DFT results

With r²SCAN+rVV10, we obtain for α-quartz SiO2(10-10) with 7.6 vicinal silanols per nm², after replacing 7.6 OH per nm² by Cl (1.31 nm² cell) a vacuum-level shift ΔE_vac from the unmodified surface, with the slab-interior potential as reference of 0.29 eV.

Calculations on an O atom (of a hydroxyl; neighbours Ga at 1.90 Å (which has 5 O), In at 2.09 Å (6 O); H at 0.983 Å; 0.98 Å from the defect) at interstitial H (charge +1; as a hydroxyl; nearest metals Ga at 2.5 Å, Ga at 2.6 Å, Ga at 2.6 Å, Zn at 2.7 Å and In at 2.8 Å) in amorphous In-Ga-Zn oxide (In:Ga:Zn = 2:3:1) with LAK on r²SCAN geometries (remark: such values missed their lab check; a learned potential made the glass) yield a ¹⁷O quadrupolar coupling constant C_Q of 6.43 MHz and an electric-field-gradient (EFG) asymmetry η of 0.72.